Calculated properties

Q: What does r²SCAN+rVV10 give for a free-standing (111) film of 8 cation layers cut from polar orthorhombic (Pca21) Hf0.5Zr0.5O2 (polar axis c, Hf and Zr in alternate planes, with 4 H2O taken up on each face and 1 × (H⁺ taken off on the positive face and H⁺ added on the negative face) per 45 Å² cell) (remark: not checked against measurements)?
A: The distance between cation planes 1 and 2, counting from the positively polarised side is 2.932 angstrom, the distance between cation planes 2 and 3, counting from the positively polarised side is 2.940 angstrom, the distance between cation planes 3 and 4, counting from the positively polarised side is 2.946 angstrom, the distance between cation planes 4 and 5, counting from the positively polarised side is 2.948 angstrom, the distance between cation planes 5 and 6, counting from the positively polarised side is 2.951 angstrom and the distance between cation planes 6 and 7, counting from the positively polarised side is 2.948 angstrom.

Q: What does r²SCAN+rVV10 give for an unsupported 4-cation-layer ZrO2 (110) slab cleaved from the centrosymmetric orthorhombic Pbcn phase (indexed on a 5.0 × 5.6 × 5.2 Å cell, with 3 H2O taken up on each face per 39 Å² cell) (remark: not checked against measurements; the Pbcn crystal isn't quite a minimum; it may have no barrier to the lower form; only metastable)?
A: The vertical distance from cation layer 1 to cation layer 2, counted from the surface and averaged over the upper and lower faces is 3.628 angstrom and the vertical distance from cation layer 2 to cation layer 3, counted from the surface and averaged over the upper and lower faces is 3.663 angstrom.

Q: What does r²SCAN+rVV10 give for a free-standing rhombohedral (R3) HfO2(111) slab with 4 cation layers (indexed on a 5.1 × 5.1 × 5.1 Å cell, bare, faces named by its polarization as cut) (remark: not checked against measurements; the film left that phase as it relaxed, and what it became depends on the search)?
A: The distance between cation planes 1 and 2, counting from the positively polarised side is 2.971 angstrom, the distance between cation planes 2 and 3, counting from the positively polarised side is 2.982 angstrom and the distance between cation planes 3 and 4, counting from the positively polarised side is 2.970 angstrom.